At the DD-r2SCAN level, interstitial Ta in monoclinic HfO2 (space group P21/c) (net spin 1 μB at charge -2 and 0 μB at charge -3) (remark: one charge is never the lowest (negative U); the host also self-traps holes; such values missed their lab check) shows a vertical emission energy if radiative (hole capture at charge -3) of 5.37 eV.